{"formula": "a-InGaZnO₄ (low density, 5.24 g/cc)", "case": "O atom (neighbours Ga at 1.87 Å (which has 4 O), Ga at 1.88 Å (3 O), In at 2.12 Å (5 O); 3.14 Å from the defect) at an O vacancy holding one H (charge 0; as H on metal; the missing O was bonded to 1 Ga and 2 Zn; nearest metals Ga at 1.8 Å, Zn at 1.9 Å, Zn at 2.1 Å, Zn at 2.8 Å and Zn at 3.8 Å)", "xc": "r2SCAN", "remark": "not checked against measurements; a learned potential made the glass; it may ionize in a larger cell; this form is never the stable one in HSE06", "¹⁷O a_iso [MHz]": -44.1, "principal value of A(¹⁷O) with the smallest magnitude [MHz]": -39.2, "intermediate-magnitude principal component of the oxygen-17 hyperfine interaction [MHz]": -39.4, "¹⁷O hyperfine coupling Azz (largest-magnitude principal value) [MHz]": -53.7}